Compound	Symmetry	Functional	Shear modulus of elasticity [GPa]	E [GPa]
LiScSn	F-43m, #216	r²SCAN	36	90
MgIn2GeN4	I-42m, #121	r²SCAN	70	181
Li12MnO7	Pnma, #62	r²SCAN+U	58	143
Fe2AlSi	P2_1, #4	r²SCAN	100	250
Ca3MgFe4Sn12	P4_2/mmc, #131	r²SCAN	28	73
Co3Sn7	Im-3m, #229	r²SCAN	47	124
Sc3PdH4	P4/mmm, #123	r²SCAN	54	139
CoTiN2	P3m1, #156	r²SCAN	88	231
Si2O3S	P21	r²SCAN+rVV10	33	71
Ti12MnAl3	P-6m2	r²SCAN	59	151
infinite-layer NdNiO2	-	r²SCAN	82	211
Zr6Ta2WTc7C8	Pmm2	r²SCAN	154.5	389